DFT results

amorphous (Si0.5Zr0.5)O2 was studied in r²SCAN (remark: a learned potential made the glass), where its DC dielectric constant equals 10.3.
amorphous Ti71Si29 oxide was studied in r²SCAN with HSE06's shift (remark: a learned potential made the glass), where its calculated Tauc-plot optical bandgap equals 4.33 eV and its refractive index at a wavelength of 633 nm equals 2.081.
Within r²SCAN with HSE06's shift, amorphous Ge44Se56 (remark: a learned potential made the glass) is found to have a refractive index at a wavelength of 1550 nm of 3.069.
amorphous germanium-silicon-tellurium (33 at.% Ge, 33 at.% Si and 34 at.% Te) was studied in r²SCAN with HSE06's shift (remark: a learned potential made the glass; this method failed a lab check: Tauc gap, between like materials), where its calculated Tauc-plot optical bandgap equals 0.743 eV.
Within r²SCAN with HSE06's shift, amorphous In-Mg-O (cation ratio In:Mg = 75:25) (remark: a learned potential made the glass) is found to have a refractive index at a wavelength of 633 nm of 2.064.
amorphous Bi-Pb-Te-O (cation ratio Bi:Pb:Te = 32:31:37) was studied in r²SCAN+rVV10 (remark: a learned potential made the glass), where its ρ equals 7.231 g/cc, its Young's modulus equals 30.5 GPa, its average cation coordination number equals 4.58, its average distance between bonded atoms equals 2.249 angstrom and its formation energy per atom (E_form) equals -1.23 eV atom⁻¹.
Within r²SCAN+rVV10, amorphous indium-germanium-selenium (12 at.% In, 40 at.% Ge and 48 at.% Se) (remark: a learned potential made the glass) is found to have a ρ of 5.108 g/cc, a Young's modulus of 34.3 GPa, a CN_avg of 3.21, an average distance between bonded atoms of 2.555 angstrom and a formation energy per atom (E_form) of -0.204 eV atom⁻¹.
Within r²SCAN+rVV10, amorphous Hf31.8Si4.8O43.7N19.7 (remark: a learned potential made the glass) is found to have a ρ of 9.174 g/cc, a Young's modulus of 166 GPa, an average cation coordination number of 5.92, an average distance between bonded atoms of 2.092 angstrom and a formation energy per atom (E_form) of -2.97 eV atom⁻¹.
amorphous Ti-Ta-Ba-O (cation ratio Ti:Ta:Ba = 74:19:7) was studied in r²SCAN with HSE06's shift (remark: a learned potential made the glass), where its calculated Tauc-plot optical bandgap equals 4.10 eV and its refractive index at a wavelength of 633 nm equals 2.314.
Within r²SCAN with HSE06's shift, amorphous germanium-antimony-selenium (5 at.% Ge, 48 at.% Sb and 47 at.% Se) (remark: a learned potential made the glass; this method failed a lab check: Tauc gap, between like materials) is found to have a calculated Tauc-plot optical bandgap of 0.914 eV.
Within r²SCAN with HSE06's shift, amorphous Al21.6Y21.6O40.3N16.4 (remark: a learned potential made the glass) is found to have a calculated Tauc-plot optical bandgap of 4.12 eV and a refractive index at a wavelength of 633 nm of 1.999.
Within r²SCAN+rVV10, amorphous antimony-tellurium-sulfur (40 at.% Sb, 45 at.% Te and 15 at.% S) (remark: a learned potential made the glass) is found to have a ρ of 5.490 g/cc, a Young's modulus of 19.5 GPa, a CN_avg of 2.57, an average distance between bonded atoms of 2.805 angstrom and a formation energy per atom (E_form) of -0.0481 eV atom⁻¹.
Within r²SCAN, amorphous indium-germanium-selenium (16 at.% In, 20 at.% Ge and 64 at.% Se) (remark: a learned potential made the glass) is found to have a DC dielectric constant of 14.4.
Within r²SCAN+rVV10, amorphous germanium-tellurium-selenium (19 at.% Ge, 38 at.% Te and 43 at.% Se) (remark: a learned potential made the glass) is found to have a ρ of 4.804 g/cc, a Young's modulus of 15.4 GPa, a CN_avg of 2.41, an average distance between bonded atoms of 2.517 angstrom and a formation energy per atom (E_form) of -0.0523 eV atom⁻¹.
amorphous ITZO (Zn:In:Sn = 47:28:25) was studied in r²SCAN+rVV10 (remark: a learned potential made the glass), where its ρ equals 6.376 g/cc, its Young's modulus equals 113 GPa, its average cation coordination number equals 5.09, its average distance between bonded atoms equals 2.068 angstrom and its formation energy per atom (E_form) equals -1.69 eV atom⁻¹.
amorphous IZO (In:Zn = 84:16) was studied in r²SCAN+rVV10 (remark: a learned potential made the glass), where its ρ equals 6.668 g/cc, its Young's modulus equals 102 GPa, its average cation coordination number equals 5.32, its average distance between bonded atoms equals 2.135 angstrom and its formation energy per atom (E_form) equals -1.73 eV atom⁻¹.
amorphous arsenic-antimony-tellurium (33 at.% As, 32 at.% Sb and 35 at.% Te) was studied in r²SCAN+rVV10 (remark: a learned potential made the glass), where its ρ equals 5.670 g/cc, its Young's modulus equals 24.4 GPa, its CN_avg equals 2.78, its average distance between bonded atoms equals 2.745 angstrom and its formation energy per atom (E_form) equals 0.0660 eV atom⁻¹.
Within r²SCAN+rVV10, amorphous In-Ga-Sn-Zn-O (cation ratio In:Ga:Sn:Zn = 71:14:8:7) (remark: a learned potential made the glass) is found to have a ρ of 6.663 g/cc, a Young's modulus of 108 GPa, an average cation coordination number of 5.47, an average distance between bonded atoms of 2.116 angstrom and a formation energy per atom (E_form) of -1.80 eV atom⁻¹.
Within r²SCAN with HSE06's shift, amorphous Si77Mg23 oxynitride with 32% N (remark: a learned potential made the glass) is found to have a calculated Tauc-plot optical bandgap of 5.77 eV and a refractive index at a wavelength of 633 nm of 1.704.
Within r²SCAN+rVV10, amorphous silicon-tellurium (26 at.% Si and 74 at.% Te) (remark: a learned potential made the glass) is found to have a ρ of 4.705 g/cc, a Young's modulus of 17.8 GPa, a CN_avg of 2.55 and a formation energy per atom (E_form) of 0.0378 eV atom⁻¹.
amorphous Zn-Ga-Sn-O (cation ratio Zn:Ga:Sn = 63:26:11) was studied in r²SCAN+rVV10 (remark: a learned potential made the glass), where its ρ equals 5.664 g/cc, its Young's modulus equals 102 GPa, its average cation coordination number equals 4.52, its average distance between bonded atoms equals 1.975 angstrom and its formation energy per atom (E_form) equals -1.72 eV atom⁻¹.
Within r²SCAN with HSE06's shift, amorphous Hf20.3Lu15.8Si4.5O31.5N27.9 (remark: a learned potential made the glass) is found to have a calculated Tauc-plot optical bandgap of 3.41 eV and a refractive index at a wavelength of 633 nm of 2.307.
Within r²SCAN with HSE06's shift, amorphous IGTO (Sn:In:Ga = 63:29:8) (remark: a learned potential made the glass) is found to have a refractive index at a wavelength of 633 nm of 2.091.
amorphous Zr51Ti49 oxide was studied in r²SCAN (remark: a learned potential made the glass), where its DC dielectric constant equals 25.5.
amorphous Zr-Hf-Al-O (cation ratio Zr:Hf:Al = 55:40:5) was studied in r²SCAN with HSE06's shift (remark: a learned potential made the glass), where its calculated Tauc-plot optical bandgap equals 5.16 eV and its refractive index at a wavelength of 633 nm equals 2.146.
Within r²SCAN with HSE06's shift, amorphous arsenic-antimony-selenium-sulfur (11 at.% As, 50 at.% Sb, 23 at.% Se and 16 at.% S) (remark: a learned potential made the glass; this method failed a lab check: Tauc gap, between like materials) is found to have a calculated Tauc-plot optical bandgap of 0.723 eV.
amorphous Si:H (12 at.% H, 2.099 g/cc) was studied in r²SCAN with HSE06's shift (remark: a learned potential made the glass; this method failed a lab check: refractive index), where its refractive index at a wavelength of 633 nm equals 4.023.
Within r²SCAN+rVV10, amorphous Si-P-Sr-Al-O (cation ratio Si:P:Sr:Al = 65:15:14:6) (remark: a learned potential made the glass) is found to have a ρ of 2.731 g/cc, a Young's modulus of 62.4 GPa, an average cation coordination number of 4.43, an average distance between bonded atoms of 1.835 angstrom and a formation energy per atom (E_form) of -2.96 eV atom⁻¹.
Within r²SCAN, amorphous (La0.6Al0.4)2O3 (remark: a learned potential made the glass) is found to have a DC dielectric constant of 18.9.
amorphous Ta-Hf-Al-O (cation ratio Ta:Hf:Al = 53:25:22) was studied in r²SCAN with HSE06's shift (remark: a learned potential made the glass), where its calculated Tauc-plot optical bandgap equals 4.90 eV and its refractive index at a wavelength of 633 nm equals 2.005.
amorphous B-Al-P-O (cation ratio B:Al:P = 45:32:23) was studied in r²SCAN (remark: a learned potential made the glass), where its DC dielectric constant equals 4.69.
Within r²SCAN, amorphous germanium-silicon-selenium (26 at.% Ge, 19 at.% Si and 55 at.% Se) (remark: a learned potential made the glass) is found to have a DC dielectric constant of 13.2.